HSE predicts that a substitutional Ga impurity at the C site in 3C-SiC (q = -1) has a Ga-Si bond length (4 nearest Si atoms) of 2.13 Å and a Ga–Si stretching force constant for the 4 nearest Si neighbors of 17.0 eV/Å².
HSE gives a substitutional Ga impurity at the Ge site in zinc-blende Ge0.5Si0.5 (ordered model, q = -1) a Ga-Si bond length (4 nearest Si atoms) of 2.39 Å and a Ga–Si stretching force constant for the 4 nearest Si neighbors of 7.3 eV/Å².